Calculated properties

| Formula | Case | Functional | Mixing energy relative to isostructural ZrTiSe4 and ZrTiTe4 sheets [meV/atom] |
|---|---|---|---|
| ZrTiTe3Se | ultrathin sheet | DFT (PBEsol) | 3.596 |
| Zr2Ti2Te3Se5 | ultrathin sheet | PET-OMat-S (machine-learned potential) | 8.030 |